Compound & Space group & Case & Functional & Remark & Result \\
\hline
α-quartz silicon dioxide & - & defect pair of Al incorporated on the Si sublattice and B incorporated on the Si sublattice, charge -1, spin 1/2, about C1 symmetry, nucleus: O with 1 Si at 1.57 Å and 1 Al at 1.70 Å, 2.84 Å from the atom with the most spin & DD-PBE0 on HSE06 geometries & HSE06, which gave the structure, may spread the hole too far & isotropic ¹⁷O hyperfine coupling a -2.13 MHz; axial ¹⁷O hyperfine coupling b (A∥ = a + 2b) -3.48 MHz; quadrupole coupling eQVzz/h of ¹⁷O -3.88 MHz; net spin on the atom (in its Voronoi cell) 0.017 electrons \\
Ag & Fm-3m & off-center B on Ag's site & r²SCAN & not checked against measurements & formation energy relative to that of B's most stable site 0.79 eV \\
a shorted capacitor of polar (Pca21) Hf0.5Zr0.5O2 (111) between V-ended VN(111) electrodes & - & 6 cation planes thick, ordered alloy, rock-salt VN strained to fit the film, abrupt single-domain model, polarization counted from cubic fluorite, at the interface that the polarization points away from & r2SCAN+rVV10 & not checked against measurements; the electrode is strained by up to 6.9%; an electrode reconstructed & distance from the film's outermost cations to the electrode's first plane 2.64 Å; buckling of the electrode's first plane 0.34 Å; Bader charge of the nearer half of the electrode 4.06 e/nm²; mean Bader charge of the film's outermost O -1.38 e; greatest height of the film's O beyond its outermost cations 1.26 Å \\
Pd-site W in amorphous Pd$_{80}$Si$_{20}$ & - & site-averaged & r²SCAN & not checked against measurements; a learned potential made the glass; only 2 sites gave a value; sites were chosen for an easy hop of the host's atom & binding energy to a neighbouring Pd vacancy (positive if they attract) -0.27 eV \\